Calculated properties

| Formula | Case | Theory | Remark | Surface stress along the cell's 6.73 Å edge (positive if tensile) [N/m] | Surface stress perpendicular to the cell's 6.73 Å edge (positive if tensile) [N/m] | Magnitude of the shear surface stress along the cell's 6.73 Å edge [N/m] |
|---|---|---|---|---|---|---|
| freestanding Hf0.5Zr0.5O2 membrane with (-111) faces and 8 cation layers, derived from the monoclinic P21/c polymorph | Hf/Zr/Hf/Zr plane sequence, 4 O replaced per side per 44 Å² cell, with 2 F for every O removed | r2SCAN+rVV10 | not checked against measurements | -0.91 | -1.00 | 0.49 |